Simulation summary

compound, symmetry, method, calculated bandgap energy [eV]
As2 Ca2 Sr1, "P-3m1, no. 164", DFT-HSE06, 2.2